Computed values

| Crystal | Case | Method | Internuclear distance of the oxygen-molybdenum bond [Å] | O–Hf bond length to the surface [Å] | Height z (z = 0 at the top heavy atom of the adsorbate-free surface) [Å] |
|---|---|---|---|---|---|
| pristine monoclinic HfO2(-111) | O atom (bonded to Mo, and to Hf of the surface) of intact adsorbed MoO2Cl2, coverage 0.76 per nm² | r2SCAN+rVV10 | 1.77 | 2.13 | 0.7 |